Crystal, Space group, Theory, Formation energy per atom [eV atom⁻¹]
orthorhombic Rb2AuBi, Cmcm, DFT (r2SCAN), -0.52
rhombohedral GaAlB2N4, R3m, DFT-PBEsol, -0.84
tetragonal Ta3PdZn2, P4/mmm, PET-OMat-S (machine-learned potential), -0.09
rhombohedral LaZnAuAg, R3m, DFT-PBEsol, -0.40